Simulation summary

According to r2SCAN+rVV10 with HSE06 band edges, F-43m BeTe(110) on C2/c Nb2O5(100) has a ΔEv (film relative to the substrate) of 3.88 eV and a ΔEc (film relative to the substrate) of 2.15 eV.
According to r2SCAN+rVV10, α-Ga(001) grown on β-ZrMo2O8(20-1) (remark: this method failed a lab check: work of separation) has a work of separation of 0.644 J/m^2.
At the r2SCAN+rVV10 level, monoclinic NbSb2(10-1) grown on trigonal HfSe2(0001) (remark: this method failed a lab check: work of separation) shows a work of separation of 0.279 J/m^2.
At the G₀W₀@r2SCAN level, silicon(IV) oxide [Pna2_1] shows a calculated smallest direct gap from G0W0 with spin-orbit coupling of 9.73 eV and a calculated G0W0+SOC direct–fundamental gap difference of 0.00 eV.
At the r2SCAN+rVV10 level, SiC(100) (F-43m) grown on orthorhombic Ba2PdF6(100) shows a work of separation of 2.76 J/m^2, a shortest interatomic distance across the interface of 1.80 Å and an interface dipole barrier of 1.94 eV.
According to r2SCAN+rVV10 with HSE06 band edges, a fcc Au(111)/trigonal CaSb2O6(11-20) stack (remark: this method failed a lab check: a barrier's change between two metals on one substrate) has an n-type Schottky barrier height of 1.94 eV and a p-type Schottky barrier height of 2.86 eV.
At the r2SCAN+rVV10 with HSE06 band edges level, a fcc Al(111)/cubic BAs(110) stack (remark: this method failed a lab check: a barrier's change between two metals on one substrate) shows an n-type Schottky barrier height of 1.32 eV and a p-type Schottky barrier height of 0.433 eV.
At the r2SCAN level, the LaSi2/InAlP2(001) contact shows an interfacial energy σ of -0.137 J/m^2.
At the r2SCAN+rVV10 with HSE06 band edges level, a cubic RhSi(111)/hexagonal ZnO(0001)B stack, coincidence cell 2 (remark: this method failed a lab check: a barrier's change between two metals on one substrate) shows an n-type Schottky barrier height of 0.160 eV and a p-type Schottky barrier height of 2.36 eV.
According to r2SCAN+rVV10, hexagonal InN(10-10) grown on orthorhombic InVO4(011) has a work of separation of 0.975 J/m^2, a shortest interatomic distance across the interface of 2.20 Å and an interface dipole barrier of -0.0988 eV.
At the r2SCAN+rVV10 with HSE06 band edges level, a rhombohedral Al2O3(0001)/cubic CdTe(111)B heterostructure, coincidence cell 2 shows a ΔEv (film relative to the substrate) of -0.895 eV and a ΔEc (film relative to the substrate) of 6.01 eV.
At the r2SCAN with HSE06 band edges level, TiN on InAs(110) (remark: this method failed a lab check: a barrier's change between two contacts on one III–V crystal; this method failed a lab check: a barrier's change between two nitrides or other such compounds on Si or Ge) shows an n-type Schottky barrier height of -0.395 eV and a p-type Schottky barrier height of 0.645 eV.